r2SCAN+rVV10 gives Ga2MoO6 [Pbcn] a K0 of 215 GPa. r²SCAN gives NaAlTe2 [I4/mcm] a D_calc of 4.30 g cm⁻³, an E_hull (compound itself excluded from the hull) of 12 meV atom⁻¹ and a cohesive energy Ec of 3.13 eV atom⁻¹. r²SCAN predicts that Al5Ti [Cmmm] has a net magnetic moment μ of 0.00 μB per atom. r²SCAN predicts that CaAg6Al2 [P4/mmm] has a V/N of 19.3 A^3/atom.